At the HISS level, Si replacing Al near the interface of an amorphous Al2O3 layer on amorphous SiO2 (distance to interface 2 = 0.1 Å, in a-Al2O3, O coordination number 4) (remark: one site in one model; shallow levels aren't counted; includes a wider rearrangement of the stack) shows a most stable defect charge state with the Fermi energy at the amorphous Al2O3 valence-band edge of 1 e and a defect charge state with the Fermi level at the conduction band edge of amorphous Al2O3 of -1 e.